Relaxed structures from a DFT study of Zr on Si's site at the 30° Shockley partial in Si (Fd-3m)

They can include metastable forms and reference structures, such as a clean host or a free molecule. Learned potentials proposed many of the starting structures, and made any amorphous part.

The defect in the dipole's cell (Si575Zr), relaxed in r2SCAN:
576
Lattice="20.5541 -18.8822 0.9265 19.5229 18.8822 -0.7957 0 0 15.3992" pbc="T T T"
Si 11.982 6.651 -0.264
Si 11.99 9.032 -0.308
Si 27.565 9.814 -0.282
Si 25.376 6.665 -0.183
Si 25.359 9.014 -0.191
Si 14.232 9.808 -0.198
Si 14.259 12.175 -0.18
Si 16.546 3.53 -0.079
Si 23.213 3.53 -0.067
Si 16.496 5.886 -0.147
Si 23.164 5.881 -0.125
Si 18.721 6.665 -0.121
Si 18.705 9.021 -0.138
Si 20.928 9.804 -0.138
Si 20.939 12.16 -0.111
Si 16.502 12.95 -0.118
Si 23.159 12.945 -0.139
Si 23.196 15.302 -0.074
Si 21.007 2.738 -0.038
Si 16.564 15.309 -0.049
Si 18.805 16.103 -0.025
Si 25.343 -0.462 0.13
Si 12.376 -0.414 0.142
Si 18.904 -0.402 0.091
Si 14.547 0.387 0.073
Si 21.107 0.384 0.076
Si 19.045 -2.756 0.19
Si 12.421 -2.782 0.265
Si 25.727 -2.784 0.287
Si 28.093 -6.653 0.424
Si 10.287 -6.041 0.426
Si 10.284 -3.732 0.431
Si 8.048 -6.735 0.544
Si 30.335 -5.859 0.543
Si 30.34 -3.482 0.487
Si 5.879 -2.776 0.663
Si 32.604 -2.75 0.838
Si 5.954 -0.394 0.841
Si 3.791 0.409 0.929
Si 39.549 -0.41 1.049
Si 37.355 0.392 1.092
Si 32.795 -0.399 1.226
Si 4.064 2.764 1.155
Si 6.332 3.531 1.24
Si 6.375 5.897 1.321
Si 33.103 3.592 1.397
Si 33.123 5.931 1.454
Si 8.624 6.65 1.525
Si 30.894 2.833 1.596
Si 28.694 6.682 1.572
Si 28.688 9.029 1.605
Si 10.878 9.832 1.599
Si 9.186 -0.628 1.714
Si 10.947 2.694 1.684
Si 13.132 5.88 1.688
Si 26.5 5.858 1.714
Si 15.356 9.027 1.74
Si 24.251 9.795 1.742
Si 13.171 3.516 1.768
Si 26.556 3.493 1.761
Si 19.836 5.878 1.814
Si 15.365 6.665 1.763
Si 22.053 6.662 1.801
Si 22.034 9.015 1.784
Si 17.588 9.806 1.784
Si 24.254 12.144 1.767
Si 17.609 12.165 1.809
Si 19.838 12.95 1.823
Si 28.746 -0.429 1.945
Si 17.671 2.741 1.871
Si 24.335 2.737 1.856
Si 19.888 3.524 1.876
Si 19.892 15.307 1.892
Si 22.116 16.105 1.875
Si 15.589 -0.404 2.048
Si 22.186 -0.412 2.035
Si 11.245 0.366 2.039
Si 17.793 0.388 2.016
Si 24.358 0.39 2.048
Si 17.963 -16.122 2.072
Si 20.188 -15.322 2.064
Si 20.237 -12.965 2.14
Si 20.167 -3.545 2.127
Si 15.722 -2.759 2.133
Si 22.382 -2.762 2.143
Si 15.814 -12.169 2.185
Si 22.467 -12.181 2.164
Si 15.816 -9.819 2.218
Si 22.484 -9.822 2.199
Si 18.032 -9.035 2.187
Si 18.009 -6.682 2.181
Si 24.703 -6.683 2.238
Si 13.567 -5.915 2.237
Si 20.225 -5.899 2.177
Si 13.524 -3.56 2.191
Si 30.839 0.57 2.207
Si 11.384 -9.081 2.33
Si 24.716 -9.043 2.252
Si 26.935 -5.898 2.323
Si 26.889 -3.537 2.255
Si 9.171 -2.888 2.322
Si 29.124 -2.738 2.336
Si 29.199 -9.849 2.414
Si 11.373 -6.74 2.359
Si 31.456 -6.674 2.493
Si 6.942 -5.961 2.487
Si 6.962 -3.622 2.538
Si 33.704 -5.915 2.668
Si 33.757 -3.552 2.74
Si 7.257 0.364 2.691
Si 36.019 -2.781 2.812
Si 2.722 -0.408 2.845
Si 0.532 0.398 2.89
Si 36.276 -0.422 3.005
Si 34.106 0.383 3.078
Si 7.476 2.706 3.149
Si 34.192 2.759 3.276
Si 32.023 6.707 3.399
Si 9.745 3.434 3.54
Si 29.777 3.698 3.49
Si 9.75 5.827 3.485
Si 29.784 6.009 3.511
Si 11.986 6.647 3.59
Si 11.992 9.027 3.551
Si 25.368 9.009 3.648
Si 27.581 9.798 3.559
Si 14.313 2.735 3.736
Si 27.644 2.749 3.705
Si 16.491 5.881 3.706
Si 23.174 5.88 3.723
Si 18.717 6.663 3.732
Si 25.39 6.654 3.652
Si 18.704 9.02 3.711
Si 14.232 9.808 3.655
Si 20.928 9.805 3.713
Si 14.258 12.175 3.678
Si 20.945 12.162 3.737
Si 16.499 12.949 3.738
Si 23.168 12.949 3.708
Si 21.017 2.739 3.81
Si 16.539 3.523 3.776
Si 23.228 3.529 3.781
Si 16.557 15.308 3.81
Si 23.218 15.307 3.771
Si 18.795 16.103 3.83
Si 18.919 -0.401 3.949
Si 21.109 0.386 3.949
Si 27.691 0.388 3.877
Si 21.276 -16.117 3.981
Si 16.879 -15.318 4.018
Si 23.518 -15.321 4.014
Si 19.049 -2.755 4.043
Si 12.224 -0.431 4.049
Si 25.511 -0.407 3.958
Si 14.438 0.385 3.958
Si 16.913 -12.963 4.093
Si 23.575 -12.962 4.092
Si 19.134 -12.175 4.074
Si 19.142 -9.819 4.109
Si 21.367 -9.036 4.12
Si 21.347 -6.679 4.112
Si 16.899 -5.898 4.107
Si 23.573 -5.901 4.148
Si 16.843 -3.545 4.059
Si 23.517 -3.545 4.091
Si 12.415 -2.779 4.123
Si 25.739 -2.754 4.143
Si 25.817 -12.187 4.164
Si 12.505 -9.843 4.228
Si 25.842 -9.819 4.192
Si 14.71 -9.036 4.153
Si 14.689 -6.687 4.151
Si 28.083 -9.039 4.314
Si 28.09 -6.66 4.275
Si 10.245 -5.923 4.282
Si 10.225 -3.561 4.294
Si 30.339 -3.459 4.324
Si 8.046 -6.736 4.39
Si 30.331 -5.846 4.374
Si 5.92 -2.795 4.505
Si 6.134 -0.432 4.629
Si 32.631 -2.748 4.654
Si 3.928 0.391 4.733
Si 30.915 0.588 4.705
Si 39.501 -0.409 4.93
Si 32.981 -0.412 4.975
Si 37.31 0.395 4.98
Si 4.084 2.756 4.995
Si 6.346 3.521 5.075
Si 33.131 3.609 5.222
Si 6.384 5.891 5.164
Si 30.931 2.855 5.317
Si 33.138 5.946 5.3
Si 8.629 6.65 5.372
Si 10.873 9.848 5.446
Si 10.918 2.681 5.55
Si 13.122 5.87 5.545
Si 28.688 6.723 5.47
Si 28.685 9.057 5.481
Si 13.154 3.502 5.625
Si 26.532 3.54 5.628
Si 26.495 5.893 5.58
Si 15.358 6.659 5.615
Si 22.058 6.661 5.649
Si 15.354 9.022 5.591
Si 22.036 9.013 5.632
Si 17.588 9.802 5.634
Si 24.253 9.79 5.585
Si 24.25 12.14 5.618
Si 28.983 -0.361 5.742
Si 17.681 2.743 5.719
Si 24.335 2.742 5.716
Si 19.897 3.526 5.725
Si 19.841 5.88 5.663
Si 17.613 12.162 5.657
Si 19.842 12.95 5.67
Si 19.9 15.307 5.735
Si 22.127 16.106 5.715
Si 17.955 -16.118 5.929
Si 20.183 -15.318 5.919
Si 15.624 -0.403 5.864
Si 22.241 -0.404 5.883
Si 17.818 0.391 5.856
Si 24.437 0.391 5.875
Si 20.236 -12.961 5.993
Si 15.825 -12.158 6.032
Si 22.466 -12.172 6.017
Si 22.487 -9.812 6.05
Si 18.038 -9.027 6.04
Si 18.013 -6.674 6.035
Si 20.231 -5.892 6.032
Si 13.533 -3.559 6.042
Si 20.174 -3.537 5.981
Si 15.731 -2.757 5.978
Si 22.39 -2.755 5.998
Si 11.086 0.347 5.988
Si 15.822 -9.809 6.069
Si 24.721 -9.03 6.105
Si 24.716 -6.667 6.088
Si 13.575 -5.912 6.081
Si 26.918 -3.507 6.102
Si 11.387 -9.072 6.157
Si 11.379 -6.736 6.162
Si 26.95 -5.875 6.171
Si 29.158 -2.692 6.177
Si 29.2 -9.848 6.266
Si 31.443 -6.65 6.344
Si 6.937 -5.967 6.341
Si 9.143 -2.878 6.3
Si 6.944 -3.629 6.416
Si 33.695 -5.906 6.52
Si 33.74 -3.541 6.594
Si 2.782 -0.406 6.642
Si 7.09 0.394 6.646
Si 36.003 -2.772 6.665
Si 0.591 0.399 6.699
Si 36.185 -0.407 6.89
Si 9.139 -0.625 6.957
Si 33.99 0.42 6.962
Si 7.447 2.725 7.02
Si 34.167 2.782 7.13
Si 32.03 6.718 7.246
Si 29.835 3.572 7.308
Si 9.742 5.835 7.34
Si 29.824 5.923 7.346
Si 9.729 3.445 7.397
Si 11.98 6.658 7.44
Si 11.987 9.041 7.4
Si 27.566 9.819 7.417
Si 27.655 2.767 7.543
Si 25.379 6.673 7.51
Si 25.36 9.02 7.502
Si 14.231 9.81 7.503
Si 14.259 12.177 7.522
Si 14.327 2.735 7.581
Si 16.546 3.532 7.622
Si 23.225 3.526 7.637
Si 16.496 5.887 7.555
Si 23.172 5.879 7.575
Si 18.721 6.667 7.58
Si 18.706 9.023 7.562
Si 20.93 9.805 7.562
Si 20.94 12.161 7.589
Si 23.161 12.944 7.559
Si 16.502 12.95 7.581
Si 16.566 15.309 7.65
Si 23.196 15.302 7.626
Si 27.841 0.424 7.698
Si 21.019 2.738 7.663
Si 18.807 16.105 7.673
Si 21.291 -16.115 7.823
Si 12.371 -0.413 7.844
Si 18.932 -0.397 7.806
Si 25.633 -0.386 7.776
Si 14.54 0.388 7.778
Si 21.147 0.386 7.803
Si 16.867 -15.316 7.873
Si 23.531 -15.321 7.854
Si 16.913 -12.958 7.944
Si 23.582 -12.961 7.936
Si 19.135 -12.171 7.926
Si 16.846 -3.536 7.913
Si 23.542 -3.528 7.94
Si 19.056 -2.75 7.897
Si 25.824 -12.187 8.009
Si 19.149 -9.814 7.96
Si 25.847 -9.816 8.041
Si 14.709 -9.032 8.004
Si 21.373 -9.027 7.972
Si 14.685 -6.683 8.004
Si 21.36 -6.67 7.962
Si 16.897 -5.89 7.96
Si 23.587 -5.886 7.999
Si 12.42 -2.781 7.965
Si 25.768 -2.735 7.994
Si 12.496 -9.819 8.078
Si 28.09 -6.646 8.129
Si 10.288 -6.04 8.126
Si 10.283 -3.731 8.131
Si 28.084 -9.029 8.164
Si 8.048 -6.732 8.243
Si 30.324 -5.816 8.233
Si 30.326 -3.421 8.196
Si 5.879 -2.778 8.363
Si 32.614 -2.731 8.515
Si 5.95 -0.395 8.541
Si 3.787 0.41 8.63
Si 39.566 -0.409 8.744
Si 37.38 0.397 8.782
Si 32.893 -0.391 8.882
Si 4.064 2.765 8.856
Si 6.332 3.534 8.941
Si 6.377 5.901 9.023
Si 33.125 3.616 9.095
Si 33.142 5.952 9.15
Si 8.624 6.659 9.227
Si 30.905 2.918 9.263
Si 28.699 6.718 9.281
Si 28.689 9.053 9.313
Si 10.871 9.865 9.299
Si 9.181 -0.628 9.414
Si 10.946 2.694 9.383
Si 13.132 5.881 9.388
Si 26.501 5.907 9.422
Si 15.355 9.03 9.441
Si 24.252 9.796 9.44
Si 13.17 3.517 9.467
Si 26.544 3.562 9.467
Si 19.839 5.88 9.512
Si 15.364 6.668 9.463
Si 22.056 6.663 9.498
Si 22.036 9.015 9.483
Si 17.588 9.808 9.483
Si 24.254 12.145 9.466
Si 17.607 12.168 9.51
Si 19.837 12.952 9.523
Si 17.675 2.742 9.569
Si 24.357 2.744 9.559
Si 19.892 3.525 9.573
Si 19.89 15.309 9.593
Si 22.115 16.104 9.575
Si 15.59 -0.402 9.746
Si 22.331 -0.389 9.725
Si 11.239 0.366 9.739
Si 17.794 0.39 9.712
Si 24.561 0.398 9.732
Si 30.937 0.632 9.678
Si 17.971 -16.117 9.769
Si 20.195 -15.317 9.762
Si 20.244 -12.959 9.84
Si 20.196 -3.527 9.83
Si 15.724 -2.756 9.833
Si 28.824 -0.314 9.753
Si 15.829 -12.152 9.884
Si 22.473 -12.171 9.864
Si 15.828 -9.804 9.918
Si 22.493 -9.81 9.9
Si 18.044 -9.021 9.888
Si 18.024 -6.667 9.882
Si 24.721 -6.66 9.941
Si 13.57 -5.908 9.937
Si 20.243 -5.882 9.88
Si 13.526 -3.555 9.891
Si 22.42 -2.742 9.851
Si 11.389 -9.068 10.033
Si 24.725 -9.025 9.954
Si 26.952 -5.861 10.029
Si 26.926 -3.492 9.967
Si 9.169 -2.889 10.023
Si 29.199 -9.837 10.119
Si 11.376 -6.731 10.061
Si 29.147 -2.651 10.067
Si 31.44 -6.625 10.201
Si 6.943 -5.963 10.19
Si 6.961 -3.623 10.239
Si 33.701 -5.902 10.364
Si 33.753 -3.54 10.433
Si 7.253 0.364 10.392
Si 36.021 -2.776 10.506
Si 2.718 -0.408 10.549
Si 0.528 0.399 10.596
Si 36.317 -0.422 10.698
Si 34.158 0.38 10.757
Si 7.476 2.706 10.848
Si 34.207 2.754 10.966
Si 32.036 6.716 11.097
Si 9.745 3.435 11.239
Si 29.776 3.72 11.177
Si 9.75 5.828 11.183
Si 29.8 6.024 11.209
Si 11.989 9.035 11.243
Si 11.985 6.653 11.285
Si 27.581 9.801 11.27
Si 14.313 2.735 11.433
Si 27.643 2.788 11.384
Si 16.491 5.882 11.404
Si 23.176 5.881 11.42
Si 18.717 6.664 11.429
Si 25.387 6.672 11.359
Si 18.704 9.021 11.41
Si 25.365 9.021 11.354
Si 14.229 9.815 11.354
Si 20.929 9.805 11.411
Si 14.252 12.184 11.376
Si 20.945 12.163 11.437
Si 23.168 12.947 11.408
Si 16.495 12.953 11.438
Si 21.02 2.741 11.506
Si 16.539 3.525 11.472
Si 23.228 3.529 11.476
Si 16.551 15.312 11.51
Si 23.217 15.306 11.472
Si 18.79 16.105 11.531
Si 18.945 -0.398 11.625
Si 21.145 0.388 11.606
Si 21.277 -16.114 11.682
Si 16.888 -15.315 11.715
Si 23.519 -15.318 11.714
Si 19.055 -2.751 11.737
Si 12.222 -0.431 11.747
Si 25.722 -0.326 11.711
Si 14.434 0.384 11.653
Si 16.922 -12.958 11.79
Si 23.578 -12.957 11.792
Si 19.141 -12.167 11.774
Si 19.153 -9.809 11.81
Si 21.378 -9.02 11.821
Si 21.369 -6.66 11.813
Si 16.903 -5.893 11.805
Si 16.848 -3.541 11.756
Si 23.573 -3.505 11.799
Si 12.414 -2.778 11.822
Si 27.962 0.498 11.849
Si 25.82 -12.177 11.864
Si 12.513 -9.836 11.928
Si 25.849 -9.806 11.893
Si 14.716 -9.03 11.853
Si 14.694 -6.681 11.85
Si 23.598 -5.868 11.852
Si 25.805 -2.687 11.869
Si 28.086 -9.015 12.017
Si 28.1 -6.628 11.984
Si 10.244 -5.921 11.984
Si 10.224 -3.56 11.995
Si 30.995 0.543 12.026
Si 8.046 -6.733 12.097
Si 30.325 -5.775 12.092
Si 30.322 -3.362 12.099
Si 5.919 -2.795 12.206
Si 6.132 -0.432 12.33
Si 32.638 -2.735 12.352
Si 3.925 0.391 12.435
Si 39.493 -0.408 12.641
Si 33.022 -0.404 12.653
Si 37.299 0.395 12.695
Si 4.083 2.756 12.695
Si 6.345 3.522 12.774
Si 33.133 3.575 12.919
Si 6.385 5.891 12.862
Si 30.936 2.792 12.958
Si 33.132 5.92 12.994
Si 8.629 6.652 13.069
Si 10.874 9.849 13.14
Si 10.919 2.68 13.247
Si 13.123 5.87 13.24
Si 28.689 6.702 13.172
Si 28.688 9.043 13.189
Si 13.155 3.502 13.321
Si 26.525 3.548 13.309
Si 26.486 5.896 13.285
Si 15.358 6.66 13.313
Si 22.056 6.662 13.345
Si 15.353 9.023 13.287
Si 22.034 9.014 13.332
Si 17.588 9.803 13.332
Si 24.251 9.792 13.291
Si 24.25 12.141 13.321
Si 17.679 2.743 13.415
Si 24.327 2.746 13.416
Si 19.894 3.526 13.419
Si 19.84 5.88 13.36
Si 17.611 12.162 13.356
Si 19.841 12.95 13.37
Si 19.897 15.307 13.435
Si 22.125 16.105 13.415
Si 17.821 0.39 13.532
Si 24.411 0.391 13.528
Si 17.955 -16.118 13.629
Si 20.184 -15.316 13.62
Si 15.626 -0.403 13.551
Si 22.221 -0.404 13.556
Si 20.24 -12.957 13.693
Si 15.82 -12.171 13.73
Si 22.471 -12.163 13.716
Si 22.498 -9.8 13.749
Si 18.035 -9.032 13.738
Si 18.011 -6.678 13.733
Si 20.228 -5.894 13.728
Si 13.532 -3.561 13.74
Si 20.173 -3.54 13.675
Si 15.729 -2.758 13.673
Si 22.388 -2.755 13.687
Si 11.088 0.347 13.687
Si 15.818 -9.819 13.767
Si 24.734 -9.007 13.804
Si 24.744 -6.634 13.79
Si 13.574 -5.914 13.78
Si 27.017 -3.411 13.825
Si 11.386 -9.077 13.857
Si 11.378 -6.739 13.863
Si 26.982 -5.805 13.879
Si 29.201 -9.846 13.962
Si 31.441 -6.65 14.034
Si 6.936 -5.965 14.044
Si 9.143 -2.877 14
Si 29.245 -2.453 13.993
Si 6.944 -3.627 14.117
Si 33.69 -5.9 14.222
Zr 29.651 0.353 14.174
Si 33.735 -3.533 14.299
Si 2.778 -0.406 14.346
Si 7.093 0.393 14.344
Si 35.996 -2.773 14.37
Si 0.585 0.397 14.406
Si 36.146 -0.407 14.604
Si 9.141 -0.625 14.657
Si 33.932 0.416 14.693
Si 7.447 2.724 14.719
Si 34.159 2.771 14.838
Si 32.019 6.682 14.941
Si 29.824 3.462 15.002
Si 9.743 5.832 15.037
Si 29.818 5.856 15.039
Si 9.73 3.443 15.095
Si 27.618 2.656 15.197
Si 14.326 2.735 15.28
Si 27.481 0.251 15.408
Si 21.289 -16.116 15.525
Si 16.862 -15.324 15.573
Si 23.529 -15.322 15.553
Si 16.905 -12.968 15.644
Si 23.581 -12.962 15.635
Si 19.128 -12.18 15.625
Si 23.506 -3.562 15.634
Si 16.836 -3.544 15.609
Si 25.823 -12.189 15.706
Si 19.141 -9.824 15.658
Si 25.846 -9.819 15.737
Si 14.699 -9.05 15.702
Si 21.364 -9.04 15.67
Si 14.677 -6.696 15.702
Si 21.344 -6.687 15.659
Si 16.888 -5.9 15.656
Si 23.568 -5.911 15.694
Si 12.484 -9.845 15.775
Si 28.082 -9.034 15.86
